Si: the Si(001) surface with 1 Cl, 1 F and 2 H added, structure 48e024; r2SCAN meta-GGA; energy relative to the starting structure -2.92 eV